DFT results

surface step chd* → cyclo[CH₂CHCHCHCHCH]* + H* on the Mo(110) surface carrying 10.7 preadsorbed CO per nm², 1.12 nm² cell, chd: 1,3-cyclohexadiene | harmonic transition-state theory on rev-vdW-DF2 (remark: this method missed its lab check on clean surfaces' barriers; any barrier to entering the layer is left out; may be too fast, as any rise to the separated fragments isn't counted) | log10 γ (reaction probability per gas-phase collision with the surface, no blocking by the layer, 300 °C) -4.9
the reaction Ru(C2H5)Cp(CO)2* → Ru(C2H5)Cp(CO)* + CO* on Ru(10-15) precovered with 4.1 C2H5 per nm², 1.69 nm² cell | harmonic transition-state theory on RPBE//rev-vdW-DF2 (remark: any barrier to entering the layer is left out; may be too fast, as any rise to the separated fragments isn't counted) | log10 γ (reaction probability per gas-phase collision with the surface, no blocking by the layer, 300 °C) -18.3
Rh(acac)3* -> Rh(acac)2* + acac* on Rh(111), CO precoverage 3.8 per nm², 1.57 nm² cell, acac: acetylacetonate | harmonic transition-state theory on RPBE//rev-vdW-DF2 (remark: any barrier to entering the layer is left out; DFT didn't follow the whole path; may be too fast, as any rise to the separated fragments isn't counted) | log10 γ (reaction probability per gas-phase collision with the surface, no blocking by the layer, 300 °C) -34.4
reaction Ir(cod)(Cp)* → Ir(Cp)* + cod* on Ir(211) precovered with 7.7 O per nm², 1.82 nm² cell, cod: 1,5-cyclooctadiene | harmonic transition-state theory on r²SCAN+rVV10//rev-vdW-DF2 (remark: the same calculation in rev-vdW-DF2 missed its lab check on clean surfaces' barriers; any barrier to entering the layer is left out; may be too fast, as any rise to the separated fragments isn't counted) | log10 γ (reaction probability per gas-phase collision with the surface, no blocking by the layer, 300 °C) 0.0